Simulation summary

Task: estimate the r²SCAN result for Au2Pd8B (space group Imm2, no. 44).
Answer: states at the Fermi level 0.67 per eV per atom

Task: estimate the r²SCAN result for In5Pt2La (space group Immm, no. 71).
Answer: states at the Fermi level 0.33 per eV per atom

Q: What does r²SCAN give for LaPd3Ge2 (space group C2/m)?
A: The states at the Fermi level is 0.44 per eV per atom.

Q: What does r²SCAN give for Ba3SrPt8 (space group R3m)?
A: The states at the Fermi level is 0.53 per eV per atom.

Q: What does r²SCAN give for Y3CuSn3 (space group C2/m)?
A: The states at the Fermi level is 0.44 per eV per atom.

Q: What does r²SCAN give for Ta3WRu (space group Cmcm)?
A: The states at the Fermi level is 0.28 per eV per atom.

Q: What does r²SCAN give for ScRuSi (space group Pnma)?
A: The states at the Fermi level is 0.81 per eV per atom.

Task: estimate the r²SCAN result for Al2InLa8 (space group Immm, no. 71).
Answer: states at the Fermi level 1.02 per eV per atom